Simulation summary

compound & space group & theory & remark & volume [Å³/atom] \\
\hline
Mg$_2$TiGeO$_6$ & #12 & DFT-r2SCAN & - & 9.4 \\
Zr$_2$MnIr$_2$RuAl$_2$ & #115 & HSE03 & doubtful & 15.9 \\
NiCu$_3$O$_6$ & #65 & DFT-r2SCAN & - & 9.7 \\
NaReF$_6$ & #225 & DFT-PBEsol & - & 18.3 \\